{"formula": "BaCuSi", "sg": "P4/nmm", "case": "neutral H interstitial, supercell size: 24 atoms, reference: pure elements", "xc": "DFT (r2SCAN)", "formation enthalpy [eV]": -0.4}
{"formula": "YScAg4", "sg": "Cmmm", "case": "(100) surface, 7.6 Å film", "xc": "HISS", "remark": "doubtful: it includes the strain energy of another functional's geometry", "γ_surf [J m⁻²]": 1.1}
{"formula": "Ti2Ir2Au", "sg": "P4/mbm", "case": "neutral Au antisite on the Ir site, supercell size: 30 atoms", "xc": "DFT (r2SCAN)", "mean radial shift ⟨Δr⟩ of the defect's first neighbours (negative if inward) [Å]": 0.050, "maximum host-atom displacement [Å]": 0.122}
{"formula": "MgZn2Se3", "sg": "I-4m2", "case": "Cu substituting for Mg, 20% Cu", "xc": "DFT-PBEsol", "remark": "doubtful: the moment doesn't fit the electron count, so bands are partly filled on this k-mesh", "total spin magnetic moment of the cell [μ_B]": 0.785, "highest spin magnetic moment among all atomic sites [μ_B]": 0.220}
{"formula": "Na4TaNb3Se6Te2", "sg": "Cm", "xc": "SevenNet-l3i5 (machine-learned potential)", "volume [Å³/atom]": 22}
{"formula": "RuNi4Al5 (110)", "sg": "P4/mmm", "case": "t_film = 8.2 Å", "xc": "hybrid DFT (HSE06)", "vacuum work function [eV]": 4.8}
{"formula": "Ba2HgAsBi (110)", "sg": "Cmc2_1", "case": "t_film = 9.2 Å", "xc": "mTASK", "ionization potential [eV]": 2.0}
{"formula": "NiAuSn6", "sg": "R-3", "xc": "DFT-PBEsol", "elastic stiffness constant C33 [GPa]": 75.86, "elastic stiffness constant C44 [GPa]": 22.32, "polycrystalline Poisson's ratio ν (Hill average)": 0.377, "speed of sound (longitudinal, polycrystalline) [km/s]": 3.347, "vt (polycrystal) [km/s]": 1.486, "Debye temperature derived from elastic moduli [K]": 174.4}
{"formula": "ordered Sn0.5Ge0.25Si0.25 (010)", "sg": "Pm", "case": "14.8 Å thick hydrogen-passivated film", "xc": "hybrid DFT (HSE06)", "CBM depth below vacuum [eV]": 3.5}
{"formula": "GeSiC3", "sg": "Cm", "case": "neutral C vacancy (site 3 of 6), supercell size: 30 atoms, reference: pure elements", "xc": "PET-MAD-S 1.6 (machine-learned potential)", "formation enthalpy [eV]": -1.6}
{"formula": "Co5Pd3 (11-20)", "sg": "P3m1", "case": "t_film = 6.5 Å", "xc": "DFT (r2SCAN)", "γ_surf [J m⁻²]": 1.9}
{"formula": "Mg2ZnO3", "case": "(001) film, about 13 Å thick ({100} on the underlying cubic axes)", "xc": "hybrid DFT (HSE06)", "CBM depth below vacuum [eV]": 2.6}
{"formula": "MgYCuP2 (11-20)", "sg": "P3m1", "case": "t_film = 16.0 Å", "xc": "hybrid DFT (HSE06)", "mean nearest-neighbour (NN) spacing [Å]": 2.507, "geometric slab thickness excluding atomic radii [Å]": 14.27, "shortest interatomic distance [Å]": 2.348}
{"formula": "Zr2NbCN2", "sg": "I4/mmm", "case": "neutral N-on-C antisite, 30-atom cell, from the pure elements", "xc": "hybrid DFT (HSE06)", "remark": "doubtful: it includes the strain energy of another functional's geometry", "formation enthalpy [eV]": -1.0}
{"formula": "Ca6PdAu5", "sg": "Cmmm", "case": "(010) surface, 22.6 Å film", "xc": "DFT (LDA)", "vacuum work function [eV]": 3.2}
{"formula": "GaBiO4", "sg": "Cmmm", "case": "Cl substituting for O (next to 1 Bi and 2 Ga), site fraction 1/16", "xc": "DFT (r2SCAN)", "remark": "doubtful: the result may have an error that comes from the set-up or the analysis", "average of the 3 shortest interatomic distances from the doping site [Å]": 2.458}